Calculated properties

| Formula | Space group | System | Method | Remark | Result |
|---|---|---|---|---|---|
| mullite-type Fe4Bi2O9 | - | Mg substituting for Bi, 1/4 substitution | r²SCAN | not the ground state | total spin magnetic moment of the cell 39 μB; maximum atom-resolved spin moment 4.030 μB |
| ZnCu2Br4 | P-42m | Cd substituting for Cu, 1/8 substitution | HLE16 | - | total spin magnetic moment of the cell 0.997 μB; maximum atom-resolved spin moment 0.403 μB |
| ilmenite nickel(II) titanate | R-3 | Fe substituting for Ti, 1/8 substitution | PBEsol | not the ground state | total spin magnetic moment of the cell 18 μB; maximum atom-resolved spin moment 1.800 μB |
| InAl3N4 | R3m | Cd substituting for Al (site 1 of 3), 1 in 12 | LDA | doubtful: the moment doesn't fit the electron count, so bands are partly filled on this k-mesh | total spin magnetic moment of the cell 0.614 μB; maximum atom-resolved spin moment 0.116 μB |
| GaBiO3 | Pmc21 | Sn substituting for Bi, 1/6 substitution | PBEsol | - | total spin magnetic moment of the cell 1 μB; maximum atom-resolved spin moment 0.176 μB |
| ilmenite-type LiNbO3 | R-3 | K substituting for Nb, 1 in 8 | TASK | - | total spin magnetic moment of the cell 1.998 μB; maximum atom-resolved spin moment 0.397 μB |
| barium metavanadate | C2/m | P substituting for O (site 2 of 3), 1/36 substitution | PBEsol | - | total spin magnetic moment of the cell 1 μB; maximum atom-resolved spin moment 0.496 μB |
| copper mercury iodide | P-42m | Ga substituting for Hg, 1/4 substitution | r²SCAN | - | total spin magnetic moment of the cell 0.926 μB; maximum atom-resolved spin moment 0.219 μB |
| Mg2IrInO6 | R3 | neutral Mg vacancy (site 2 of 2), 40-atom cell | TASK | not the ground state | total spin magnetic moment of the cell 10 μB; maximum atom-resolved spin moment 1.591 μB |
| Zr3GeO8 | I-42m | Be substituting for Ge, 1/4 substitution | PBEsol | - | total spin magnetic moment of the cell 0.000 μB; maximum atom-resolved spin moment 0.336 μB |
| Ga7P5Sb2 | Cm | Zn substituting for Ga (site 3 of 7), 1 in 21 | r2SCAN0 | doubtful | total spin magnetic moment of the cell 0.000 μB; maximum atom-resolved spin moment 0.000 μB |
| SrPt5 | P6/mmm | Co substituting for Pt (6-fold site), 1 in 30 | r²SCAN | doubtful | total spin magnetic moment of the cell 2.069 μB |